First-principles data

Task: estimate the r2SCAN result for monoclinic Li3 Mg1 N4 Sc1 Zr1 (Cm, no. 8).
Answer: cell volume per atom 10.4 Å³ per atom

Q: What does r²SCAN+rVV10 give for tetragonal Er1 O4 V1 (I41/a, no. 88)?
A: The D_calc is 6.86 g cm⁻³ and the E_compound − E_competing phases is 7 meV atom⁻¹.

Task: estimate the r2SCAN result for the (110) face of monoclinic Ag1 As3 O12 Pb1 Zn2 (C2/c, no. 15).
Answer: ionization potential 7.29 eV

Task: estimate the HSE06 result for monoclinic Be1 Br6 Pt1 (Cm, no. 8).
Answer: computed lowest direct bandgap 1.52 eV and computed energy gap including spin-orbit interaction 1.34 eV